Cd1 Pb1 Te2 in R-3m was studied in PBEsol, where its minimum optical phonon frequency ω_min at the Γ point (imaginary modes negative) equals 56.58 cm-1.